We ran PBEsol on Ni4PdCo5 [P3m1, no. 156] ((0001) in-plane biaxial strain of -0.75%) and found that its cell volume per atom is 11 Å^3/atom. When TiZrSr2O6 [I4/m, no. 87] ((110) in-plane biaxial strain of +1.5%) is calculated with rigid-ion Morse (force field), the cell volume per atom is 13 Å^3/atom. When SnGe5Se6 [Pm, no. 6] is calculated with PBEsol, the avg. NN distance at the Se site (6 neighbors) is 2.846 angstrom. We ran PBE on FeBa3Cs6Sb4 [P63/mmc, no. 194] and found that its net magnetization is 0.2 Bohr magnetons per atom.